First-principles data

PrFeB4 [Cmmm] / DFT-PBE / shear modulus: 150 GPa / Young's modulus: 354 GPa
TlInS2 [I-4m2] / DFT-r2SCAN / formation energy: -0.7 eV per atom
LiAlC [F-43m] / DFT-HSE06 / calculated least direct gap: 4.40 eV
MnB2O4 [I-4] / r2SCAN+U+rVV10 / largest atomic moment: 4.17 μB / magnetisation: 0.00 T / lead of parallel spins over the best other order: -15 meV per magnetic atom
SiS2OF6 [P1] / r2SCAN+D4 / calculated least direct gap: 3.51 eV
BaAs2O6 [P-31m] / AFQMC on cohesion (against r2SCAN) / correction by AFQMC to the cohesive energy: 0.03 eV per atom
HgMoF3 [Pm-3m] / DFT-PBE / magnetic moment: 0.0 μB per atom
K6Au3Bi [Fm-3m] / DFT-HSE06 / calculated band gap: 0.9 eV